Simulation summary

| Compound | Space group | Case | Theory | Remark | Result |
|---|---|---|---|---|---|
| trigonal Ta3VZr4C4N4 | P3m1 | - | GGA-PBE | - | density of states within about 0.4 eV of the Fermi energy 0.601 states/eV per atom; electron spin polarization in an energy window around EF 5.75 % |
| MoSSe | P-3m1 | sheet, 4 layers | LDA | - | electron affinity (EA) 4.1 eV |
| titanium disilicide | - | (001) thin film, ca. 9 Å thick, outermost titanium exchanged for tantalum | MS2 | - | vacuum work function 4.2 eV |
| rhombohedral Al2CS | R3m | - | GGA-PBE | - | E_f -0.5 eV per atom |
| Cr | Im-3m | (110) surface, 6.0 Å film | GGA-PBE | doubtful | density of states within about 0.2 eV of the Fermi energy 1.219 states/eV per atom |
| CrPS4 | C2/m | sheet, 1 layer | rev-vdW-DF2 | - | average nearest-neighbor distance ⟨dNN⟩ 2.114 Å; height difference Δz between the highest and lowest atoms 3.678 Å; unit cell dimension a 7.207 Å; unit cell dimension b 10.85 Å |
| trigonal Hg2SSe | P3m1 | (11-20) facet, 8.5 Å thick layer | GGA-PBE | doubtful: it includes the strain energy of another functional's geometry | surface formation energy 0.1 J/m² |
| orthorhombic B3NP2 | Imm2 | neutral O in an interstitial position, 30-atom simulation cell | r²SCAN | - | displacement d_max of the most displaced host atom 0.554 Å |
| hcp copper | - | - | GGA-PBEsol | - | density of states within about 0.2 eV of the Fermi energy 0.326 states/eV per atom; average vF 9.597 10⁵ m/s |
| trigonal Al2NP | P3m1 | (11-20) facet, 6.9 Å thick layer | MACE-MPA-0 (machine-learned potential) | - | surface formation energy 0.6 J/m² |
| tellurium-I | - | Se on a lattice site, 1 out of 27 | HSE | - | calculated occupied-unoccupied gap 0.052 eV |
| orthorhombic HfZrTi2O8 | C222 | - | r2SCANh | - | calculated energy gap 3.4 eV |
| beta-gallium(II) sulfide | - | neutral S antisite on the Ga site, 32-atom simulation cell | r2SCAN+rVV10 | - | total spin moment ms of the cell 1 μB; highest spin moment of any atom 0.333 μB |
| CaH4CdO4 | - | isolated sheet | RPBE | - | calculated largest gap near EF 3.178 eV; calculated occupied-unoccupied gap 3.178 eV |
| rhombohedral GeTiO3 | R-3 | - | rev-vdW-DF2 | - | calculated energy gap 1.2 eV |
| trigonal MgCdS2 | P3m1 | (11-20) facet, 6.2 Å thick layer | GGA-PBE | - | electron affinity (EA) 3.7 eV |
| tetragonal Ag2NiSn | P4/nmm | - | GGA-PBEsol | - | unit cell dimension a 4.155 Å; lattice parameter c 7.481 Å |
| CoCu4 | C2/m | (100) surface, 7.3 Å film | GGA-PBEsol | - | surface formation energy 2.1 J/m² |
| monoclinic Pt3TeSSe4 | Cm | neutral S antisite on the Se site (site 2 of 4), 27-atom simulation cell | GFN1-xTB (tight binding) | - | density of states within about 0.4 eV of the Fermi energy 0.188 states/eV per atom |
| monoclinic Ru2GeSi | P21 | (100) facet, 14.4 Å thick layer | GGA-PBE | - | vacuum work function 4.6 eV |
| orthorhombic Ni3Sn | Pmmn | (100) facet, 6.3 Å thick layer | GGA-PBEsol | - | surface formation energy 1.7 J/m² |
| tetragonal ZrTa4C5 | I4/m | Ge incorporated on the C sublattice (next to 4 Ta and 2 Zr), 1 out of 15 | GGA-PBE | doubtful: it includes the strain energy of another functional's geometry | substitutional energy 4.1 eV |
| tetragonal CSi3 | P-4m2 | - | PBE+D3 | - | density of states within about 0.4 eV of the Fermi energy 0.117 states/eV per atom |
| monoclinic Cu3TeS3Cl | Cm | neutral Te vacancy defect, +0.5% biaxial (11-20) strain, 32-atom supercell, elemental reference states | optB88-vdW | doubtful: it includes the strain energy of another functional's geometry | energy of formation 1.3 eV |